PtBaIO6 in P312, no. 149 was studied in DFT (r2SCAN), where its electron density of states mass equals 7.2 m_e, its effective density of conduction states at 300 K equals 4.8e+20 per cm³, its distance to the next conduction band of its spin equals 0.60 eV, its hole mass equals 22 m_e, its hole density of states mass equals 27 m_e and its effective density of valence states at 300 K equals 3.6e+21 per cm³.
GaMo4Se8 in F-43m was studied in DFT (r2SCAN), where its electron density of states mass equals 3.3 m_e, its effective density of conduction states at 300 K equals 1.5e+20 per cm³, its distance to the next conduction band of its spin equals 0.80 eV, its distance to the conduction bottom of the other spin equals 0.75 eV, its hole mass equals 7.1 m_e and its hole density of states mass equals 7.7 m_e.
RuKCl4 in P-1, no. 2 was studied in r2SCAN+rVV10, where its electron density of states mass equals 7.1 m_e, its effective density of conduction states at 300 K equals 4.7e+20 per cm³, its distance to the next conduction band of its spin equals 0.01 eV, its hole mass equals 13 m_e, its hole density of states mass equals 9.4 m_e and its effective density of valence states at 300 K equals 7.2e+20 per cm³.
TaSr5N4F2 in Amm2, no. 38 was studied in DFT (r2SCAN), where its electron density of states mass equals 1.4 m_e, its effective density of conduction states at 300 K equals 4.3e+19 per cm³, its distance to the next conduction band of its spin equals 0.35 eV, its hole mass equals 1.5 m_e, its hole density of states mass equals 1.6 m_e and its effective density of valence states at 300 K equals 5e+19 per cm³.
Within r2SCAN+U+rVV10, ZnMn3O10 in P-1 is found to have an electron density of states mass of 16 m_e, an effective density of conduction states at 300 K of 1.6e+21 per cm³, a distance to the next conduction band of its spin of 0.15 eV, a hole density of states mass of 20 m_e, an effective density of valence states at 300 K of 2.3e+21 per cm³ and a distance to the next valence band of its spin of 0.01 eV.
Within DFT (r2SCAN), Sc6AtO12 in R-3, no. 148 is found to have an electron density of states mass of 18 m_e, an effective density of conduction states at 300 K of 1.9e+21 per cm³, a distance to the next conduction band of its spin of 2.85 eV, a hole density of states mass of 23 m_e, an effective density of valence states at 300 K of 2.8e+21 per cm³ and a distance to the next valence band of its spin of 0.82 eV.
Within r2SCAN+U+rVV10, MnNaIBr2 in P21/m, no. 11 is found to have an electron density of states mass of 4.1 m_e, an effective density of conduction states at 300 K of 2.1e+20 per cm³, a distance to the next conduction band of its spin of 0.22 eV, a hole mass of 1.1 m_e, a hole density of states mass of 3.3 m_e and an effective density of valence states at 300 K of 1.5e+20 per cm³.
UPb2Cl8 in C2/m, no. 12 was studied in r2SCAN+rVV10, where its electron density of states mass equals 10 m_e, its effective density of conduction states at 300 K equals 8.1e+20 per cm³, its distance to the next conduction band of its spin equals 0.00 eV, its distance to the conduction bottom of the other spin equals 0.73 eV, its hole mass equals 42 m_e and its hole density of states mass equals 11 m_e.
UNa2Br6 in P-31m, no. 162 was studied in r2SCAN+rVV10, where its electron density of states mass equals 23 m_e, its effective density of conduction states at 300 K equals 2.8e+21 per cm³, its distance to the next conduction band of its spin equals 0.45 eV, its hole density of states mass equals 21 m_e, its effective density of valence states at 300 K equals 2.4e+21 per cm³ and its distance to the next valence band of its spin equals 0.00 eV.
Within DFT (r2SCAN), Cs2KRhOF5 in I4mm is found to have an electron density of states mass of 7.6 m_e, an effective density of conduction states at 300 K of 5.2e+20 per cm³, a distance to the next conduction band of its spin of 0.00 eV, a distance to the conduction bottom of the other spin of 1.07 eV, a hole mass of 10 m_e and a hole density of states mass of 6.2 m_e.
Fe3As2O16 in P-1, no. 2 was studied in r2SCAN+U, where its electron density of states mass equals 8.3 m_e, its effective density of conduction states at 300 K equals 6e+20 per cm³, its distance to the next conduction band of its spin equals 0.13 eV, its hole mass equals 7.7 m_e, its hole density of states mass equals 8.3 m_e and its effective density of valence states at 300 K equals 6e+20 per cm³.
CoF3 in P3121, no. 152 was studied in r2SCAN+U, where its electron density of states mass equals 35 m_e, its effective density of conduction states at 300 K equals 5.1e+21 per cm³, its distance to the next conduction band of its spin equals 0.00 eV, its hole mass equals 20 m_e, its hole density of states mass equals 27 m_e and its effective density of valence states at 300 K equals 3.5e+21 per cm³.
Ca6ON2F3 in C2/m, no. 12 was studied in DFT (r2SCAN), where its electron density of states mass equals 1.1 m_e, its effective density of conduction states at 300 K equals 2.9e+19 per cm³, its distance to the next conduction band of its spin equals 0.48 eV, its hole mass equals 7.1 m_e, its hole density of states mass equals 12 m_e and its effective density of valence states at 300 K equals 1.1e+21 per cm³.
Within r2SCAN+U, MoSr3NaO6 in C2/c, no. 15 is found to have an electron density of states mass of 2.0 m_e, an effective density of conduction states at 300 K of 7e+19 per cm³, a distance to the next conduction band of its spin of 0.10 eV, a hole mass of 7.5 m_e and a hole density of states mass of 5.7 m_e.
Within DFT (r2SCAN), CuFr2F8 in I4/mmm, no. 139 is found to have an electron density of states mass of 20 m_e, an effective density of conduction states at 300 K of 2.3e+21 per cm³, a distance to the next conduction band of its spin of 0.53 eV, a hole mass of 22 m_e, a hole density of states mass of 22 m_e and an effective density of valence states at 300 K of 2.6e+21 per cm³.
Within DFT (r2SCAN), K2OsO6H6 in P-1, no. 2 is found to have an electron density of states mass of 11 m_e, an effective density of conduction states at 300 K of 9.6e+20 per cm³, a distance to the next conduction band of its spin of 0.21 eV, a hole mass of 5.9 m_e, a hole density of states mass of 5.8 m_e and an effective density of valence states at 300 K of 3.5e+20 per cm³.
Ca5TaN4F2 in Amm2 was studied in DFT (r2SCAN), where its electron density of states mass equals 1.0 m_e, its effective density of conduction states at 300 K equals 2.6e+19 per cm³, its distance to the next conduction band of its spin equals 0.48 eV, its hole mass equals 2.1 m_e, its hole density of states mass equals 2.0 m_e and its effective density of valence states at 300 K equals 7.1e+19 per cm³.
RhAs2O6 in C2/m, no. 12 was studied in DFT (r2SCAN), where its electron density of states mass equals 2.7 m_e, its effective density of conduction states at 300 K equals 1.1e+20 per cm³, its distance to the next conduction band of its spin equals 0.52 eV, its hole mass equals 4.2 m_e, its hole density of states mass equals 6.1 m_e and its effective density of valence states at 300 K equals 3.8e+20 per cm³.
CrRb6F12 in P-1, no. 2 was studied in DFT (r2SCAN), where its electron density of states mass equals 11 m_e, its effective density of conduction states at 300 K equals 9.3e+20 per cm³, its distance to the next conduction band of its spin equals 0.05 eV and its distance to the conduction bottom of the other spin equals 1.38 eV.
Rb2MgCrF6 in I4/mmm was studied in r2SCAN+U, where its electron density of states mass equals 5.1 m_e, its effective density of conduction states at 300 K equals 2.9e+20 per cm³, its distance to the next conduction band of its spin equals 2.60 eV, its distance to the conduction bottom of the other spin equals 1.22 eV, its hole mass equals 26 m_e and its hole density of states mass equals 18 m_e.
Within r2SCAN+rVV10, Cs8I3Br4 in C2/m is found to have an electron density of states mass of 0.75 m_e, an effective density of conduction states at 300 K of 1.6e+19 per cm³, a distance to the next conduction band of its spin of 0.44 eV, a hole mass of 3.0 m_e, a hole density of states mass of 4.4 m_e and an effective density of valence states at 300 K of 2.3e+20 per cm³.
Within r2SCAN+U+rVV10, Cs2Hg2NiBr8 in C2/m is found to have an electron density of states mass of 12 m_e, an effective density of conduction states at 300 K of 1.1e+21 per cm³, a distance to the next conduction band of its spin of 0.24 eV, a hole mass of 5.7 m_e, a hole density of states mass of 7.4 m_e and an effective density of valence states at 300 K of 5e+20 per cm³.
Within r2SCAN+rVV10, Cs6Br3Cl2 in C2/m, no. 12 is found to have an electron density of states mass of 2.8 m_e, an effective density of conduction states at 300 K of 1.2e+20 per cm³, a distance to the next conduction band of its spin of 0.45 eV, a hole mass of 2.8 m_e, a hole density of states mass of 2.5 m_e and an effective density of valence states at 300 K of 9.8e+19 per cm³.
Ba5P3 in P63/mcm, no. 193 was studied in r2SCAN+rVV10, where its electron density of states mass equals 1.6 m_e, its effective density of conduction states at 300 K equals 5e+19 per cm³, its distance to the next conduction band of its spin equals 0.02 eV, its hole mass equals 2.4 m_e, its hole density of states mass equals 5.8 m_e and its effective density of valence states at 300 K equals 3.5e+20 per cm³.